oxidative addition of the H3Si–SiH3 bond to SiCl(OH) | MP2 (PySCF, basis: jun-cc-pV(Q+d)Z) | barrier to insertion: 94.97 kJ mol⁻¹
As in a void on the film side of the a-Ti0.50(Si,Ge)0.50/Si0.5Ge0.5 interface (sample 3, site 1, coordinated by 1 Ti, 4 Ge and 4 Si) | HSE06 + SOC | segregation energy E_seg from the bulk: -0.95 eV | change in n-type Schottky barrier height: 0.052 eV
O2 on 1/4 ML O/Pt(111) under +2% lattice strain | HSE06 (VASP) | barrier to O2 dissociation: 0.97 eV | E_ads(O2, dissociative): -1.30 eV | Φ before O2 adsorption: 6.16 eV
oxygen on a monolayer of Pt on Os(0001) at +4.5% strain | r²SCAN (VASP, free layers: 2, k points: 12, layers: 4, spin orbit: False) | adsorption energy of atomic oxygen at 1/4 monolayer coverage: -0.91 eV | perpendicular O vibrational frequency at 1/4 ML: 427 cm⁻¹
(10-13) grain boundary in ruthenium doped substitutionally with carbon at the site of large local atomic volume | r²SCAN (VASP, on a learned potential's structure, cutoff ev: 450, mesh ang: 32, semicore: True) | per-defect segregation energy: 1.14 eV | grain boundary energy (GBE): 1.63 J m⁻²
Ga jump along Si(0)-Si(2+)-O in model B of the SiO2/Si(001) interface (entry 34, with Si-Si distance 2.34 Å and Si-O-Si angle 145°) | HSE06 (VASP, on relaxed structures, arrangements: 3) | defect formation energy E_form, taking the atom in crystalline silicon as the reference: 2.35 eV
oxygen on Co(0001), after 50 L of O2 at 300 K | kinetic Monte Carlo on r²SCAN (VASP) | oxygen coverage θO: 0.34 ML
Σ9(114) Mo GB co-doped with S and C at interstitial positions 1 and 3, respectively, and another C replacing the Mo atom with the small local volume | LDA (SIESTA, on a learned potential's structure, single-ζ) | RA: 2.162 fΩ m²
oxygen on a monolayer of Al on Mo on Al(111) | RPA (GPAW, cutoff ev: 600) | energy of adsorption of additional oxygen from 1/2 up to 1 monolayer coverage: -5.28 eV
a (11-21) grain boundary in Ru with S in hole 1 | r²SCAN (VASP, on a learned potential's structure, grain ang: 14, mesh ang: 32, relaxed ang: 10) | per-defect segregation energy: -0.86 eV | grain boundary energy (GBE): 0.36 J m⁻²
boron migration via Si³⁺–Si³⁺–O in Si(001)/SiO2 interface model B (entry 2, d(Si–Si) = 2.26 Å, ∠Si–O–Si = 125°) | HSE06 (VASP, on relaxed structures, arrangements: 8, force limit: 0.015, mesh: 3) | defect formation energy E_form, taking the atom in crystalline silicon as the reference: 4.13 eV
a-Ti0.50Si0.50/Si contact sample #2 with Si-site Ga in the film (site #5, neighbors 6 × Ti, 3 × Si) | r²SCAN (VASP, unrelaxed, cutoff ev: 450, datasets: semicore, k points: 2) | segregation energy E_seg from the bulk: -0.25 eV | change in n-type Schottky barrier height: 0.013 eV
(110) twist grain boundary (Σ = 3) of Mo with O inserted interstitially in cavity 1 | HSE06 (our DFT code, on a learned potential's structure, coarse mesh) | per-defect segregation energy: -1.67 eV
In_Si impurity at film site 10 in wide sample 10 of the Si/a-Ti0.50Si0.50 interface (local coordination 4 Ti + 3 Si) | DFT-r2SCAN | dopant-induced volume change: 10.4 Å³ | energy retained once the dopant has been removed: 0.00018 eV | abs(ΔV) remaining after removal of the dopant: 0.36 Å³
phosphorus incorporated interstitially in an amorphous Ni0.50Si0.50 film contacting Si (site 2 of sample 3, with 1 nickel and 6 silicon neighbors) | r²SCAN (VASP, relaxed) | segregation energy E_seg from the bulk: -0.24 eV | change in n-type Schottky barrier height: -0.244 eV | dopant-induced volume change: 11.4 Å³
HF + Si2O2 ring reaction (H-terminated ring, F2Si site) | CCSD(T) at the basis limit | reaction barrier height ΔE‡: 0.511 eV | energy change of the reaction: -1.732 eV